DFT results

α-GeTe (R3m), neutral Ge interstitial, under -1.6% of biaxial strain in the (0001) plane, 32-atom cell, Te-rich | WC (remark: doubtful: it includes the strain energy of another functional's geometry) | defect formation energy 2.61 eV
As1 Be1 Li1 (P4/nmm), v_As^0 defect, 48-atom cell, from the pure elements | AM05 (remark: doubtful: it includes the strain energy of another functional's geometry) | defect formation energy 3.69 eV
Ba1 Nb1 O6 Sr1 Zr1 (F-43m), Sr_Ba^0 defect, 40-atom cell, from the pure elements | optB88-vdW (remark: doubtful: it includes the strain energy of another functional's geometry) | defect formation energy 0.11 eV
HfTiSi4 (Amm2), neutral Si vacancy (site 2 of 4), 30-atom cell, from the pure elements | PBEsol | defect formation energy 1.03 eV
GeSb2STe3, neutral Sb vacancy (site 2 of 2) in a sheet, 28-atom cell, from the pure elements | MACE-MPA-0 (machine-learned potential) | defect formation energy 0.97 eV
Bi4 Sn1 Te7 (P-3m1), Bi_Te^0 defect (site 1 of 4), 36-atom cell, from the pure elements | optB88-vdW (remark: doubtful: it includes the strain energy of another functional's geometry) | defect formation energy 1.30 eV
NaH (I4/mmm), neutral H interstitial, under +0.5% of biaxial strain in the (001) plane, 32-atom cell, H-rich | PBEsol | defect formation energy 1.83 eV
N3 Sc2 Y1 (P-3m1), Y_Sc^0 defect (site 2 of 3), 36-atom cell, from the pure elements | optB86b-vdW (remark: doubtful: it includes the strain energy of another functional's geometry) | defect formation energy 0.52 eV
Mo1 S2 Te2 W1 (P-6m2), v_W^0 defect, 24-atom cell, from the pure elements | r2SCAN+rVV10 (remark: doubtful: it includes the strain energy of another functional's geometry) | defect formation energy 5.59 eV
RuCoAl2 (Fm-3m), neutral Al-on-Ru antisite, 32-atom cell, from the pure elements | PET-OMat-S (machine-learned potential) | defect formation energy 1.05 eV
B2 Ru3 Th1 (P6/mmm), v_Th^0 defect, 36-atom cell, from the pure elements | PBEsol | defect formation energy 3.28 eV
Pt1 Si2 Zr1 (Pmma), v_Zr^0 defect, 32-atom cell, from the pure elements | PBE (remark: doubtful: it includes the strain energy of another functional's geometry) | defect formation energy 2.42 eV